Ga3Al3N4P2 [P-4m2] by r2SCAN -> unit-cell parameter a 3.412 Å, lattice constant c 13.95 Å
InGa3Al2As6 [P1] by r2SCAN -> unit-cell parameter a 4.060 Å, unit-cell parameter b 7.045 Å, lattice constant c 10.74 Å